Calculated properties

Formula  Space group  Case  Functional  Remark  ²⁷Al nuclear quadrupole coupling constant (NQCC) [MHz]  Voronoi spin population of the atom [electrons]
wurtzite AlN  P63mc  Ti on Al's site next to Zr on Al's site, charge 0, spin 1, about Cs symmetry, nucleus: Al with 4 N at 1.83 to 1.90 Å, 3.23 Å from the atom with the most spin, mean of 2 alike  PBEsol on HSE06 geometries  the ground state is unsure  3.38  0.017
alpha-Al₂O₃  -  Be-on-Al substitution, charge 0, spin 1/2, about C1 symmetry, nucleus: Al with 6 O at 1.85 to 1.96 Å, 1.9 Å from the atom with the most spin  DD-PBE0 on HSE06 geometries  -  -2.62  -0.005